Calculated properties

| compound | case | method | remark | result |
|---|---|---|---|---|
| free pair of neutral sodium and iodine atoms | most stable electronic state found, E = 0 for the dissociated atoms | scalar-relativistic CCSD(T) | not checked against measurements | potential energy of interaction with the atoms 0.2 Å apart 10342.4 eV; potential energy of interaction with the atoms 0.25 Å apart 6377.9 eV; potential energy of interaction with the atoms 0.3 Å apart 4240.2 eV; potential energy of interaction with the atoms 0.35 Å apart 2961.7 eV; potential energy of interaction with the atoms 0.4 Å apart 2106.4 eV; potential energy of interaction with the atoms 0.5 Å apart 1125.2 eV |
| free pair of neutral lutetium and gold atoms | most stable electronic state found, E = 0 for the dissociated atoms | scalar-relativistic CCSD(T) | not checked against measurements | potential energy of interaction with the atoms 1.4 Å apart 45.21 eV; potential energy of interaction with the atoms 1.5 Å apart 28.38 eV; potential energy of interaction with the atoms 1.6 Å apart 17.25 eV; potential energy of interaction with the atoms 1.8 Å apart 5.099 eV; potential energy of interaction with the atoms 2 Å apart -0.276 eV; potential energy of interaction with the atoms 2.2 Å apart -2.635 eV |